With DFT (r2SCAN), we obtain for monoclinic Mg$_4$Al$_2$Te$_7$ [#5] a density ρ of 3.98 g/cm³, a decomposition energy ΔE$_d$ (compound minus competing phases) of 17 meV/atom and a cohesive energy per atom of 3.16 eV atom⁻¹. Calculations on orthorhombic SrCu$_2$O$_4$ [#69] with r²SCAN+U yield a density ρ of 4.75 g/cm³ and a decomposition energy ΔE$_d$ (compound minus competing phases) of 20 meV/atom. Calculations on Sc4AlP5 [I4/m] with DFT (r2SCAN) yield a density ρ of 3.27 g/cm³, a decomposition energy ΔE$_d$ (compound minus competing phases) of 132 meV/atom, a cohesive energy per atom of 5.03 eV atom⁻¹ and a N(E$_F$) of 0.10 per eV per atom. Calculations on cubic Ag$_6$PbBr$_8$ [#225] with r²SCAN+rVV10 yield a density ρ of 6.49 g/cm³, a decomposition energy ΔE$_d$ (compound minus competing phases) of 19 meV/atom and a cohesive energy per atom of 2.81 eV atom⁻¹. Calculations on CaScAlSi2 [Pnma] with DFT (r2SCAN) yield a density ρ of 2.90 g/cm³, a decomposition energy ΔE$_d$ (compound minus competing phases) of 71 meV/atom, a cohesive energy per atom of 4.36 eV atom⁻¹ and a N(E$_F$) of 0.27 per eV per atom. Calculations on trigonal Gd$_5$Zn$_2$As$_3$O$_5$ [#156] with LAK yield a density ρ of 7.47 g/cm³. Calculations on monoclinic Ga$_3$SiCN$_3$ [#6] with DFT (r2SCAN) yield a density ρ of 5.48 g/cm³, a decomposition energy ΔE$_d$ (compound minus competing phases) of 52 meV/atom and a cohesive energy per atom of 4.99 eV atom⁻¹. Calculations on orthorhombic CdAs$_2$ [#41] with r²SCAN+rVV10 yield a density ρ of 5.37 g/cm³, a decomposition energy ΔE$_d$ (compound minus competing phases) of 23 meV/atom and a cohesive energy per atom of 2.59 eV atom⁻¹. Experiment gives CdAs2 (tetragonal, I4122) a density of 5.8 g/cm³. Calculations on NbAu4 [I4/m] with DFT (r2SCAN) yield a density ρ of 16.74 g/cm³, a decomposition energy ΔE$_d$ (compound minus competing phases) of 61 meV/atom, a cohesive energy per atom of 4.06 eV atom⁻¹ and a N(E$_F$) of 0.44 per eV per atom. Calculations on trigonal LiSr$_4$Mg$_7$ON$_7$ [#156] with DFT (r2SCAN) yield a density ρ of 3.78 g/cm³, a decomposition energy ΔE$_d$ (compound minus competing phases) of 47 meV/atom and a cohesive energy per atom of 3.88 eV atom⁻¹. Calculations on Si3C13 [P2] with r²SCAN+rVV10 yield a density ρ of 2.84 g/cm³, a decomposition energy ΔE$_d$ (compound minus competing phases) of 303 meV/atom, a cohesive energy per atom of 6.99 eV atom⁻¹ and a N(E$_F$) of 0.05 per eV per atom. With DFT (r2SCAN), we obtain for RuAsTe [P21/c] a density ρ of 8.43 g/cm³, a decomposition energy ΔE$_d$ (compound minus competing phases) of -50 meV/atom and a cohesive energy per atom of 4.29 eV atom⁻¹. In experiments on it, the density is 8.58 g/cm³ (arsenopyrite type, 298 K, X-ray density). Calculations on hexagonal BaAg$_3$Au$_2$ [#191] with DFT (r2SCAN) yield a density ρ of 10.53 g/cm³, a decomposition energy ΔE$_d$ (compound minus competing phases) of 57 meV/atom, a cohesive energy per atom of 3.26 eV atom⁻¹ and a N(E$_F$) of 0.49 per eV per atom. With r²SCAN+U, we obtain for orthorhombic La$_2$Cu$_2$O$_5$ [#55] a density ρ of 7.06 g/cm³ and a decomposition energy ΔE$_d$ (compound minus competing phases) of 33 meV/atom. Calculations on triclinic MoO$_3$ [#2] with DFT (r2SCAN) yield a density ρ of 4.47 g/cm³, a decomposition energy ΔE$_d$ (compound minus competing phases) of -33 meV/atom and a cohesive energy per atom of 5.61 eV atom⁻¹. Experiment gives MoO3 (orthorhombic, Pnma) a density of 4.69 g/cm³ and a cohesive energy of 2136 kJ/mol (atomization energy at 0 K). Calculations on hexagonal Fe$_3$GaSn$_2$ [#191] with DFT (r2SCAN) yield a density ρ of 7.66 g/cm³, a decomposition energy ΔE$_d$ (compound minus competing phases) of 86 meV/atom, a cohesive energy per atom of 3.89 eV atom⁻¹ and a N(E$_F$) of 0.31 per eV per atom. With DFT (r2SCAN), we obtain for ScIrSe3 [Pnma] a density ρ of 7.82 g/cm³, a decomposition energy ΔE$_d$ (compound minus competing phases) of 181 meV/atom and a cohesive energy per atom of 4.73 eV atom⁻¹. With DFT (r2SCAN), we obtain for tetragonal RbZnIn$_2$P$_3$ [#131] a density ρ of 4.31 g/cm³, a decomposition energy ΔE$_d$ (compound minus competing phases) of 34 meV/atom and a cohesive energy per atom of 2.87 eV atom⁻¹. With DFT (r2SCAN), we obtain for rhombohedral Zn$_7$O$_6$S [#146] a density ρ of 5.49 g/cm³, a decomposition energy ΔE$_d$ (compound minus competing phases) of 43 meV/atom and a cohesive energy per atom of 3.66 eV atom⁻¹. Calculations on rhombohedral Ti$_4$C$_3$ [#166] with DFT (PBEsol) yield a density ρ of 4.80 g/cm³, a decomposition energy ΔE$_d$ (compound minus competing phases) of 62 meV/atom and a N(E$_F$) of 0.53 per eV per atom. Calculations on Li3PbBi3ZnCl16 [P-4] with DFT (r2SCAN) yield a density ρ of 4.23 g/cm³, a decomposition energy ΔE$_d$ (compound minus competing phases) of 20 meV/atom and a cohesive energy per atom of 2.93 eV atom⁻¹. With DFT (r2SCAN), we obtain for IrPO4 [Imma] a density ρ of 6.37 g/cm³, a decomposition energy ΔE$_d$ (compound minus competing phases) of 69 meV/atom and a cohesive energy per atom of 5.22 eV atom⁻¹. With r²SCAN+rVV10, we obtain for trigonal Bi$_2$Te [#164] a density ρ of 8.59 g/cm³, a decomposition energy ΔE$_d$ (compound minus competing phases) of 5 meV/atom, a cohesive energy per atom of 2.66 eV atom⁻¹ and a N(E$_F$) of 0.04 per eV per atom. Calculations on hexagonal Be$_3$TiN$_3$ [#194] with DFT (r2SCAN) yield a density ρ of 3.64 g/cm³, a decomposition energy ΔE$_d$ (compound minus competing phases) of 84 meV/atom and a N(E$_F$) of 0.16 per eV per atom.